Calculated properties

Q: What does r2SCAN+rVV10 give for Cs2LuInCl6 [I4/m, #87]?
A: The magnetization M is 0.0 μB per atom.

Q: What does DFT-r2SCAN give for Mo5GeB2 [I4/mcm]?
A: The magnetization M is 0.0 μB per atom.

Task: estimate the DFT-r2SCAN result for Li3RhH6 [P2_1/c, #14].
Answer: magnetization M 0.0 μB per atom

Q: What does r2SCAN+rVV10 give for CsScS2 [P6_3/mmc, #194]?
A: The magnetization M is 0.0 μB per atom.

Q: What does DFT-r2SCAN give for CsZn2AuSe3 [P2221]?
A: The magnetization M is 0.0 μB per atom.

Q: What does vdW-DF3-opt2 give for Sr3CdBr8 [R-3m, #166]?
A: The magnetization M is 0.0 μB per atom.

Q: What does DFT-r2SCAN give for CaZnGa [P6_3/mmc, #194]?
A: The magnetization M is 0.0 μB per atom.

Q: What does DFT-r2SCAN give for Nb5Si3B [P6_3/mcm, #193]?
A: The magnetization M is 0.0 μB per atom.

Q: What does DFT-r2SCAN give for HfFeB3 [Cmcm, #63]?
A: The magnetization M is 0.0 μB per atom.

Task: estimate the DFT-PBE result for B2 YIr [Pm-3m, #221].
Answer: magnetization M 0.0 μB per atom

Task: estimate the r2SCAN+rVV10 result for BaBe2N2 [I4/mmm, #139].
Answer: magnetization M 0.0 μB per atom

Q: What does r2SCAN+rVV10 give for LaWN3 [R3c]?
A: The magnetization M is 0.0 μB per atom.

Task: estimate the r2SCAN+rVV10 result for Cs3Zr2Cl9 [P6_3/mmc, #194].
Answer: magnetization M 0.0 μB per atom

Task: estimate the DFT-PBE result for Pd5Au2Tl [P4/mmm, #123].
Answer: magnetization M 0.0 μB per atom

Q: What does DFT-r2SCAN give for GdPd2Al [Pnma, #62] (remark: the magnetic order is undecided)?
A: The magnetization M is 1.8 μB per atom.

Q: What does r2SCAN+rVV10 give for Rb3TaTe5 [P63/m]?
A: The magnetization M is 0.0 μB per atom.